Computed values

- Zn2Sn3Te5 in R3m: r2SCAN+rVV10 magnetization M 0.00 μB per atom
- Be2SnSiP4(121) slab in I-4: DFT-r2SCAN surface formation energy 1.13 J/m2
- nickel(II) chlorate in P21: r2SCAN+U (remark: the magnetic order is undecided) site magnetic moment (max.) 1.72 μB, magnetisation μ0M 0.19 T, energetic preference for ferromagnetism over the lowest-lying alternative ordering -1 meV per magnetic atom
- NbTeI3(100) slab in P2/c: r2SCAN+rVV10 surface formation energy 0.15 J/m2
- CdAu2SnS4 in P-42c, temperature: 300: DFT-HSE06 lattice thermal conductivity (LTC) along the highest-LTC direction, HSE06-BTE, 300 K 1.62 W m⁻¹ K⁻¹, mean phonon thermal conductivity κph at room temperature for isotopically pure material (Boltzmann transport, HSE06) 1.43 W m⁻¹ K⁻¹, τ_4ph⁻¹/τ_tot⁻¹ for heat-carrying phonons at room temperature (HSE06, Boltzmann equation) 22.7 %, κ-weighted median phonon MFP (HSE06, BTE, 300 K) 40.2 nm, lattice contribution to the a-axis thermal conductivity at room temperature (HSE06 + BTE) 1.62 W m⁻¹ K⁻¹, κ_lat along the b axis at room temperature from the phonon Boltzmann equation in HSE06 1.62 W m⁻¹ K⁻¹
- CrNbVO6 in P312, wavelength: 193: HSE06 with independent particles optical absorption coefficient at 193 nm (HSE06 bands) 87.20 per μm, HSE06 high-frequency dielectric constant in the independent-particle approximation 5.87
- perovskite calcium hafnium oxide: DFT-HSE06 formation energy -3.46 eV per atom; vs expt.: formation enthalpy = -433 kcal/mol (298 K)
- Ti2Nb3B2 in Pmmn: anisotropic Eliashberg theory in PBEsol superconducting critical temperature Tc (anisotropic Migdal–Eliashberg) 7.1 K
- ZnGa4 in R-3m: r2SCAN+rVV10 atomic volume 16.8 Å³/atom
- MgSb2O4 in P42/mbc, temperature: 300: derived from AMSET without the carriers' screening of phonons (r2SCAN's bands fitted to HSE06's, with spin-orbit coupling), and from the phonons' Boltzmann equation (r2SCAN) maximum n-type thermoelectric figure of merit at 900 K (κL scaled from 300 K) 0.21
- La5BiTe4 in I4/mmm: the bands' velocities (r2SCAN, with PBEsol's spin-orbit correction) plasma frequency (r2SCAN, with any SOC correction) 4.12 eV
- Ge17Se3 in Pmma, temperature: 300: Boltzmann equation in r2SCAN (remark: without scattering by electrons) mean κ_lat at room temperature obtained by solving the phonon Boltzmann equation with r2SCAN force constants 6.88 W m⁻¹ K⁻¹, r2SCAN phonon thermal conductivity κph in the direction of poorest heat conduction at room temperature 2.27 W m⁻¹ K⁻¹, maximum-to-minimum directional phonon thermal conductivity ratio at room temperature from the r²SCAN functional 5.6
- Sc3SnB in Pm-3m, spin-orbit: if heavy: Eliashberg theory (on r2SCAN's linear response, with PBEsol's spin-orbit correction) Tc (isotropic Migdal–Eliashberg) 0.0 K, Tc (anisotropic Eliashberg, r2SCAN, any SOC correction included) 0.0 K, dimensionless e-ph coupling constant 0.16, Allen-Dynes logarithmic average frequency ωln (r2SCAN, any SOC correction included) 27.8 meV, r2SCAN electronic specific heat coefficient γ, including any spin-orbit correction 3.66 mJ/(mol K²), λ⟨ω²⟩ (r2SCAN, with any SOC correction) 244 meV²
- InAl3Sb4 in P3m1, carriers: holes: PBEsol, with HSE06's band energies full-matrix-element hole mobility along the axis where it is largest 880 cm2/V·s, in-plane hole mobility (ab plane of a tetragonal, trigonal or hexagonal crystal) 880 cm2/V·s, hole mobility parallel to the c axis of a uniaxial crystal 63 cm2/V·s, p-type weighted mobility μp(md*/m0)^(3/2) 130 cm2/V·s, hole momentum relaxation time 97 fs, abs(S) at nh = 10¹⁸ cm⁻³ (same model) 310 μV/K
- Rb4Zn6Ga4SnBi8Sb4 in I-42m: DFT-HSE06 calculated minimum direct band gap 0.81 eV
- BaCeAs2 in Fd-3m, temperature: 600, bands: hse06, carriers: holes, doping: 19: perturbation theory (r2SCAN) ε∞ (AMSET input) 14.3
- TiNb3Al20 in P312: DFT-r2SCAN magnetization M 0.10 μB per atom
- KTl3Cu4O4 in C2: r2SCAN+U, without spin-orbit coupling, over all directions CBM effective mass 0.45 m_e
- GeB4O7 in Pmn21: DFT-HSE06 formation energy -2.24 eV per atom
- BePd2S3 in C2/m: DFT-r2SCAN largest eigenvalue of κ_lat (r2SCAN, phonon BTE, T = 300 K) 33.98 W m⁻¹ K⁻¹, κL(isotopically pure)/κL(natural) − 1 (r2SCAN, 300 K) 5.5 %
- Ta4CN3 in P-6m2: DFT-r2SCAN calculated band gap Eg 0.00 eV
- AgCuHgGeTe4(121) slab in I-4: DFT-r2SCAN surface formation energy 0.34 J/m2
- Zr3TiNi2 in Fd-3m: DFT-r2SCAN density ρ 6.96 g/cm3, energy above the lowest-energy combination of other phases 58 meV/atom, cohesion energy 5.43 eV per atom, total DOS at the Fermi energy 1.28 per eV per atom
- In2AlF9 in P321, (10-10) surface: DFT-r2SCAN surface formation energy 0.88 J/m2